{"formula": "C interstitial near the SiO2/4H-SiC(1-100) interface", "case": "1.1 Å inward from interface 1 in amorphous SiO2, bonded to 1 C + 1 O at q = +2 and to 1 O at q = -2", "xc": "TASK", "remark": "one site in one model; one charge is only metastable; includes a wider rearrangement of the stack; its rebonding leaves an atom further out short of a bond; the same calculation in HSE06 missed its lab check", "+2/+1 trap level above the valence band edge of 4H-SiC [eV]": -0.74, "-1/-2 trap level above the valence band edge of 4H-SiC [eV]": 3.01}